DFT results

When a C atom (in C10H10ClHf; bonded to H, 2 C and Hf; one of 10 alike) of the adsorbed product of the step O-H* + HfCp2Cl2 → O-Hf(C5H5)2Cl* + HCl on (101)-oriented α-cristobalite SiO2 with a single-silanol surface concentration of 4.9 × 10¹⁴ cm⁻² (adsorption density 0.61 nm⁻²) is calculated with r2SCAN ΔSCF on r2SCAN+rVV10 geometries (remark: its lab check passed, but had no case like this; the product may have lower forms), the BE(C 1s) relative to E_vac of the surface prior to adsorption (single-line experimental calibration) is 290.57 eV.